Calculated properties

r²SCAN+rVV10 gives BiInSr2As (space group P21/m) an imaginary dielectric function ε2 (interband only) at 3 eV of 9.3 and an imaginary dielectric function ε2 (interband only) at 5 eV of 6.8.

r²SCAN gives Ba6In2O (space group Fm-3m) an imaginary dielectric function ε2 (interband only) at 3 eV of 7.2 and an imaginary dielectric function ε2 (interband only) at 5 eV of 3.9.

r²SCAN gives FeCo7 (space group P4/mmm) an imaginary dielectric function ε2 (interband only) at 0.5 eV of 35, an imaginary dielectric function ε2 (interband only) at 0.75 eV of 31, an imaginary dielectric function ε2 (interband only) at 1 eV of 27, an imaginary dielectric function ε2 (interband only) at 1.25 eV of 23, an imaginary dielectric function ε2 (interband only) at 1.5 eV of 21 and an imaginary dielectric function ε2 (interband only) at 2 eV of 23.

r²SCAN gives IrRuHf2 (space group Cmcm) an imaginary dielectric function ε2 (interband only) at 0.5 eV of 44, an imaginary dielectric function ε2 (interband only) at 0.75 eV of 49, an imaginary dielectric function ε2 (interband only) at 1 eV of 31, an imaginary dielectric function ε2 (interband only) at 1.25 eV of 22, an imaginary dielectric function ε2 (interband only) at 1.5 eV of 21 and an imaginary dielectric function ε2 (interband only) at 2 eV of 20.

r²SCAN predicts that In9Rh2Ba (space group P6/mmm) has an imaginary dielectric function ε2 (interband only) at 3 eV of 13 and an imaginary dielectric function ε2 (interband only) at 5 eV of 6.3.

r²SCAN gives SnY6As3S2 (space group C2/m) an imaginary dielectric function ε2 (interband only) at 0.5 eV of 13, an imaginary dielectric function ε2 (interband only) at 0.75 eV of 7.6, an imaginary dielectric function ε2 (interband only) at 1 eV of 7.3, an imaginary dielectric function ε2 (interband only) at 1.25 eV of 7.8, an imaginary dielectric function ε2 (interband only) at 1.5 eV of 8.2 and an imaginary dielectric function ε2 (interband only) at 2 eV of 6.5.

r²SCAN gives LaPdAl3 (space group I4mm) an imaginary dielectric function ε2 (interband only) at 3 eV of 12 and an imaginary dielectric function ε2 (interband only) at 5 eV of 9.2.

r²SCAN gives Ir2La3Ge3 (space group Cmcm) an imaginary dielectric function ε2 (interband only) at 3 eV of 13 and an imaginary dielectric function ε2 (interband only) at 5 eV of 9.3.

r²SCAN predicts that GaAu5Ag6 (space group Immm) has an imaginary dielectric function ε2 (interband only) at 3 eV of 4.6 and an imaginary dielectric function ε2 (interband only) at 5 eV of 4.3.

r²SCAN gives SrTa2Ir2 (space group I4/mmm) an imaginary dielectric function ε2 (interband only) at 0.5 eV of 29, an imaginary dielectric function ε2 (interband only) at 0.75 eV of 40, an imaginary dielectric function ε2 (interband only) at 1 eV of 25, an imaginary dielectric function ε2 (interband only) at 1.25 eV of 16, an imaginary dielectric function ε2 (interband only) at 1.5 eV of 13 and an imaginary dielectric function ε2 (interband only) at 2 eV of 15.

r²SCAN gives Zr2Pt9Bi (space group P4/mmm) an imaginary dielectric function ε2 (interband only) at 0.5 eV of 18, an imaginary dielectric function ε2 (interband only) at 0.75 eV of 20, an imaginary dielectric function ε2 (interband only) at 1 eV of 34, an imaginary dielectric function ε2 (interband only) at 1.25 eV of 32, an imaginary dielectric function ε2 (interband only) at 1.5 eV of 34 and an imaginary dielectric function ε2 (interband only) at 2 eV of 38.

r²SCAN predicts that Ag2SbAsSe4 (space group Imma) has an imaginary dielectric function ε2 (interband only) at 3 eV of 28 and an imaginary dielectric function ε2 (interband only) at 5 eV of 3.0.

r²SCAN+rVV10 gives Y5BiSb4 (space group Immm) an imaginary dielectric function ε2 (interband only) at 3 eV of 11 and an imaginary dielectric function ε2 (interband only) at 5 eV of 10.

r²SCAN gives Ba2Au3Ga4Si (space group P-4m2) an imaginary dielectric function ε2 (interband only) at 3 eV of 11 and an imaginary dielectric function ε2 (interband only) at 5 eV of 5.5.

r²SCAN gives CoFeTa (space group Imma) an imaginary dielectric function ε2 (interband only) at 0.5 eV of 86, an imaginary dielectric function ε2 (interband only) at 0.75 eV of 64, an imaginary dielectric function ε2 (interband only) at 1 eV of 46, an imaginary dielectric function ε2 (interband only) at 1.25 eV of 43, an imaginary dielectric function ε2 (interband only) at 1.5 eV of 37 and an imaginary dielectric function ε2 (interband only) at 2 eV of 26.

r²SCAN predicts that Y2Au6Si3 (space group P-62m) has an imaginary dielectric function ε2 (interband only) at 3 eV of 14 and an imaginary dielectric function ε2 (interband only) at 5 eV of 7.0.

r²SCAN gives La3Rh2Ga3 (space group P-62m) an imaginary dielectric function ε2 (interband only) at 0.5 eV of 71, an imaginary dielectric function ε2 (interband only) at 0.75 eV of 45, an imaginary dielectric function ε2 (interband only) at 1 eV of 34, an imaginary dielectric function ε2 (interband only) at 1.25 eV of 34, an imaginary dielectric function ε2 (interband only) at 1.5 eV of 30 and an imaginary dielectric function ε2 (interband only) at 2 eV of 15.

r²SCAN+rVV10 predicts that ordered Rb0.5K0.5PbBi (space group Imm2) has an imaginary dielectric function ε2 (interband only) at 3 eV of 3.3 and an imaginary dielectric function ε2 (interband only) at 5 eV of 6.9.

r²SCAN predicts that FeHfMgSc (space group P4mm) has an imaginary dielectric function ε2 (interband only) at 3 eV of 13 and an imaginary dielectric function ε2 (interband only) at 5 eV of 7.3.

r²SCAN gives Al4CuRu3 (space group Pmmm) an imaginary dielectric function ε2 (interband only) at 3 eV of 9.8 and an imaginary dielectric function ε2 (interband only) at 5 eV of 7.6.

r²SCAN predicts that Ga3RuGd (space group Pm-3m) has an imaginary dielectric function ε2 (interband only) at 0.5 eV of 48, an imaginary dielectric function ε2 (interband only) at 0.75 eV of 28, an imaginary dielectric function ε2 (interband only) at 1 eV of 19, an imaginary dielectric function ε2 (interband only) at 1.25 eV of 22, an imaginary dielectric function ε2 (interband only) at 1.5 eV of 28 and an imaginary dielectric function ε2 (interband only) at 2 eV of 21.

r²SCAN gives RuLaGe2Si (space group I4mm) an imaginary dielectric function ε2 (interband only) at 0.5 eV of 14, an imaginary dielectric function ε2 (interband only) at 0.75 eV of 18, an imaginary dielectric function ε2 (interband only) at 1 eV of 32, an imaginary dielectric function ε2 (interband only) at 1.25 eV of 27, an imaginary dielectric function ε2 (interband only) at 1.5 eV of 33 and an imaginary dielectric function ε2 (interband only) at 2 eV of 24.

r²SCAN gives Ag3Pd2Sr2 (space group C2/m) an imaginary dielectric function ε2 (interband only) at 0.5 eV of 57, an imaginary dielectric function ε2 (interband only) at 0.75 eV of 40, an imaginary dielectric function ε2 (interband only) at 1 eV of 24, an imaginary dielectric function ε2 (interband only) at 1.25 eV of 17, an imaginary dielectric function ε2 (interband only) at 1.5 eV of 12 and an imaginary dielectric function ε2 (interband only) at 2 eV of 10.

r²SCAN predicts that Sn2InPt2RhY3 (space group Amm2) has an imaginary dielectric function ε2 (interband only) at 0.5 eV of 22, an imaginary dielectric function ε2 (interband only) at 0.75 eV of 15, an imaginary dielectric function ε2 (interband only) at 1 eV of 13, an imaginary dielectric function ε2 (interband only) at 1.25 eV of 16, an imaginary dielectric function ε2 (interband only) at 1.5 eV of 17 and an imaginary dielectric function ε2 (interband only) at 2 eV of 18.